Computed values

Compound & Symmetry & Method & Remark & Result \\
\hline
ordered Cs$_{0.5}$Rb$_{0.5}$GdO$_{2}$ & P-6m2, no. 187 & r²SCAN & - & mean combined spin moment of each Gd atom and the polarization it induces 7 μ_B \\
Ga$_{2}$Zr$_{2}$Sc & P4/mbm, no. 127 & r²SCAN & - & mean combined spin moment of each Sc atom and the polarization it induces 0.48 μ_B; mean combined spin moment of each Zr atom and the polarization it induces 0.28 μ_B \\
RhCoSi & P4/nmm, no. 129 & r²SCAN & With all its spins parallel, the crystal lies 4.2 meV per spin above this order in r2SCAN, which is far more than in the model. So its spins don't follow the model, and none of these values can be relied on & mean combined spin moment of each Co atom and the polarization it induces 1.63 μ_B \\
In$_{2}$CoMg & Cmcm, no. 63 & r²SCAN & - & mean combined spin moment of each Co atom and the polarization it induces 0.98 μ_B \\
Sr2FeTiO6 & Fm-3m & r²SCAN & - & mean combined spin moment of each Fe atom and the polarization it induces 3.96 μ_B \\
Li$_{2}$VO$_{2}$F (lithium vanadium oxyfluoride) & C2/m, no. 12 & r²SCAN & - & mean combined spin moment of each V atom and the polarization it induces 1.83 μ_B \\
FeF$_{4}$ (iron tetrafluoride) & P2$_{1}$/c, no. 14 & r2SCAN+U+rVV10 & - & mean combined spin moment of each Fe atom and the polarization it induces 4 μ_B \\
zircon-type praseodymium chromate(V) & - & r2SCAN+U & - & mean combined spin moment of each Cr atom and the polarization it induces 1 μ_B \\
CrIn$_{3}$F$_{6}$ & P4/mnc, no. 128 & r2SCAN+U & - & mean combined spin moment of each Cr atom and the polarization it induces 3 μ_B \\
Ba2CoRuO6 & I4/mmm & r²SCAN & - & mean combined spin moment of each Co atom and the polarization it induces 3.61 μ_B; mean combined spin moment of each Ru atom and the polarization it induces 2.53 μ_B \\
inverse spinel nickel ferrite & Imma, no. 74 & r²SCAN & - & mean combined spin moment of each Ni atom and the polarization it induces 1.85 μ_B \\
CuH$_{4}$P$_{2}$O$_{6}$ & P2$_{1}$/c, no. 14 & r²SCAN & - & mean combined spin moment of each Cu atom and the polarization it induces 1 μ_B \\